Calculated properties

Al$_{4}$CuNi$_{15}$ [P4/mmm]
functional: r2SCAN
density of states at the Fermi level: 0.61 per eV per atom

In$_{2}$Ti$_{5}$Sb [I4/mmm]
functional: r2SCAN
density of states at the Fermi level: 0.80 per eV per atom

FeOTe [Pmma]
functional: r²SCAN+rVV10
density of states at the Fermi level: 0.57 per eV per atom

HfGe [Pnma]
functional: r2SCAN
density of states at the Fermi level: 0.17 per eV per atom